First-principles data

cesium silver iodide (Cs2AgI) (Fm-3m, No. 225) by DFT-r2SCAN -> formation energy -0.8 eV/atom
Mg3FeRu3Sb2TeO20 (Cmm2, No. 35) by DFT-HSE06 -> calculated band gap 0.7 eV
LiMn2In intermetallic (F-43m, No. 216) by DFT-r2SCAN -> largest atomic moment 4.13 μB, magnetisation 0.05 T, size of the spin polarisation at Fermi level 29 %, lead of parallel spins over the best other order -296 meV per magnetic atom
barium copper oxide (BaCu2O3) (Pnma, No. 62) by r2SCAN+U -> shear modulus 24 GPa, Young's modulus 65 GPa
Ca2Cu2Te3 (P-3m1) by DFT-r2SCAN -> formation energy -1.1 eV/atom
ZrTi2Nb intermetallic (P-3m1, No. 164) by DFT-r2SCAN -> density 6.09 g/cm³, energy above competing phases 81 meV/atom, cohesive energy 5.29 eV/atom, states at Fermi level 1.00 per eV per atom
titanium manganese aluminum germanide (Ti4Mn6AlGe) (I4mm, No. 107) by DFT-r2SCAN -> net magnetic moment 0.9 μB/atom
Ga6B (P1) by DFT-r2SCAN -> volume 18 Å³/atom
lead iron oxide (PbFe2O4) (I-4, No. 82) by DFT-HSE06 -> net magnetic moment 0.0 μB/atom
lanthanum magnesium nickel nitride (LaMgNiN3) (P4mm, No. 99) by DFT-r2SCAN -> density 4.19 g/cm³, energy above competing phases 107 meV/atom, cohesive energy 4.78 eV/atom, states at Fermi level 0.25 per eV per atom
FeV(BO3)2 (P2_1/c, No. 14) by spin-polarised G0W0@HSE06 -> margin from the conduction edge up to the lowest empty d level by G0W0 from HSE06 0.00 eV
magnesium hafnium nitride (Mg4HfN4) (P-3, No. 147) by DFT-r2SCAN -> volume 12 Å³/atom